oxygen on Os(0001), after 1.38 L of O2 at 350 K was studied in BEEF-vdW (VASP), where its differential adsorption energy of atomic oxygen at the coverage reached equals -1.95 eV and its average O adsorption energy equals -2.34 eV. variant 2 of the Ru (10-15) GB was studied in r2SCAN (VASP, on a learned potential's structure, cutoff ev: 450, mesh ang: 45, semicore: True), where its grain boundary excess energy equals 1.917 J/m². Within r2SCAN (VASP), oxygen on Pt(111) at +2% strain, after 10 L of O2 at 450 K is found to have a differential adsorption energy of atomic oxygen at the coverage reached of -1.44 eV and an average O adsorption energy of -1.40 eV. the As-doped a-Ni0.50(Si,Ge)0.50/Si0.5Ge0.5 contact (sample 2, dopant on Ge site 4 in plane 3, next to 4 Si) was studied in DFT (r2SCAN), where its volume increase due to the dopant equals 1.38 Å3, its residual energy following removal of the dopant impurity equals -0.0024 eV and its absolute value of the volume change that persists after the dopant is removed equals 0.40 Å3. O2 on the Nb(110) surface with 1/4 monolayer of preadsorbed oxygen was studied in PET-MAD (a learned potential), where its E_act (O2 diss.) equals 0.00 eV and its E_ads(O2, dissociative) equals -11.37 eV. an O adlayer on a monolayer Zn film on the Os(0001) substrate was studied in the mean of r2SCAN and BEEF-vdW, where its O adsorption energy at 1/4 ML coverage equals -1.93 eV, its differential O adsorption energy from 1/4 to 1/2 ML equals -1.47 eV, its O adsorption energy (θ = 1/2 → 1 ML) equals 0.48 eV, its work function at 1/4 ML relative to the clean surface equals 0.70 eV, its perpendicular O vibrational frequency at 1/4 ML equals 402 cm^-1 and its energy to exchange the top two layers with adsorbed oxygen equals 0.84 eV/atom. Within DFT (r2SCAN), C substituting for Si in atomic plane 2 of the interface between amorphous Ti0.62(Si,Ge)0.38 and Si0.5Ge0.5 (site 1, coordinated by 2 Ge and 2 Si, sample 1) is found to have a volume increase due to the dopant of -14.4 Å3, a residual energy following removal of the dopant impurity of 0.00061 eV and an absolute value of the volume change that persists after the dopant is removed of 0.14 Å3. a Σ9(221) Co grain boundary with the atom at the expanded site removed was studied in DFT (r2SCAN), where its GB excess volume equals 0.211 Å and its specific grain boundary resistance equals 0.614 fΩ m².